Computed values

| compound | space group | case | theory | surface energy [J/m2] | experimental value |
|---|---|---|---|---|---|
| (11-20) trigonal lithium indium ditelluride surface | P3m1, no. 156 | film thickness 6.9 Å | PET-OMat-S+D3(BJ) (machine-learned potential) | 0.38 | - |
| (0001) hcp palladium surface | P63/mmc, no. 194 | film thickness 9.1 Å | PBEsol | 1.56 | Pd (fcc, Fm-3m): mean surface energy 2.1 J/m² |